Simulation summary

1. ZrAuZn$_{3}$ (P2$_{1}$/m): r2SCAN field gradient Vzz (Au) 7.32 ×10²¹ V/m², field gradient's asymmetry (Au) 0.16
2. Ba$_{2}$AgP$_{3}$ (Fmmm): r2SCAN+rVV10 field gradient's asymmetry (Ag) 0.79
3. cubic indium oxide (100)/rock-salt potassium fluoride (100) stack: r2SCAN+rVV10 work of separation 0.65 J/m², interface dipole 1.57 eV
4. AgAuIn$_{2}$O$_{4}$ (P-6m2): r2SCAN field gradient Vzz (Au) -27.9 ×10²¹ V/m², field gradient's asymmetry (Au) 0.00, quadrupole coupling size (Au) 369 MHz, highest NQR line (Au) 184 MHz
5. In$_{2}$IrO$_{6}$ (P4$_{2}$/mnm): r2SCAN field gradient Vzz (Ir) -38.8 ×10²¹ V/m², field gradient's asymmetry (Ir) 0.55
6. Ge2B2O5 (P1): r2SCAN rms displacement along one axis at 298 K (Ge) 0.093 Å, rms displacement along one axis at 298 K (B) 0.085 Å, rms displacement along one axis at 298 K (O) 0.096 Å
7. Ba$_{2}$AuIn$_{3}$ (Cm): r2SCAN field gradient Vzz (Au) 19.9 ×10²¹ V/m², field gradient's asymmetry (Au) 0.07, quadrupole coupling size (Au) 263 MHz, highest NQR line (Au) 131 MHz
8. Ba$_{2}$LaBiO$_{6}$ (C2/m), bismuth-site manganese, optimal growth conditions for forming the defect: r2SCAN with HSE06 band edges (remark: further charges may be stable) formation energy with Fermi level at valence band top (charge +3) -0.45 eV, formation energy with Fermi level at valence band top (charge +2) 0.02 eV, formation energy with Fermi level at valence band top (charge +1) 0.88 eV, formation energy with Fermi level at valence band top (charge 0) 1.99 eV, formation energy with Fermi level at valence band top (charge -1) 3.17 eV
9. KTl2TbBr6 (R3): r2SCAN+rVV10 (remark: 4f levels left out) calculated band gap with spin-orbit coupling 3.91 eV, calculated least direct gap with spin-orbit coupling 3.97 eV
10. CsAg$_{3}$Se$_{2}$ (C2/m): HSE06 + spin-orbit coupling undoped Seebeck coefficient (best conducting, 600 K) 50 μV/K
11. Mg$_{4}$Pt$_{2}$Au$_{3}$ (C2/m): r2SCAN field gradient Vzz (Pt) 13.7 ×10²¹ V/m², field gradient's asymmetry (Pt) 0.47
12. Nb$_{6}$FeAs$_{2}$ (P-62m): r2SCAN + spin-orbit coupling orbital moments (spins along c, Fe) 0.026 μB, orbital moments (spins along a, Fe) 0.025 μB
13. SrLa$_{2}$Y (R-3m): r2SCAN volume 40.9 Å³/atom
14. TlAgMnCl$_{4}$ (P2$_{1}$/m): r2SCAN + spin-orbit coupling orbital moments (spins along a, Mn) 0.005 μB, orbital moments (spins along b, Mn) 0.006 μB
15. Sr$_{3}$Sc$_{2}$IrO$_{9}$ (P-3m1): r2SCAN quadrupole coupling size (Ir) 15.6 MHz, highest NQR line (Ir) 8.54 MHz
16. La3AuGeSe7 (P63): r2SCAN+rVV10 field gradient Vzz (Au) 34.9 ×10²¹ V/m², field gradient's asymmetry (Au) 0.00